Formula	Symmetry	Case	Functional	Remark	Smallest-magnitude principal component of A(⁸⁹Y) [MHz]	⁸⁹Y HFC principal value (middle in magnitude) [MHz]	⁸⁹Y hyperfine A-tensor eigenvalue of largest magnitude [MHz]
cubic Y2O3	Ia-3	vacancy of Y, charge +2, spin 3/2, on the Y site with 6 O at a mean 2.28 Å, about C2 symmetry, nucleus: Y with 6 O at 2.18 to 2.62 Å, 4.75 Å from the atom with the most spin, mean of 2 alike	HSE06	the state is in doubt; the ground state is unsure; the isotropic part lacks core polarization	0.26	0.50	0.51
β-silicon nitride	-	Y at the Si position (YSi), charge -2, spin 1/2, about Cs symmetry, nucleus: Y with 5 N at 2.11 to 2.75 Å, part of the defect and with the most spin	HSE06	hardly checked against measurements for such a metal; this charge is never the stable one; the orbital term is left out, and may be large; the isotropic part lacks core polarization	-11.3	-13.6	-31.5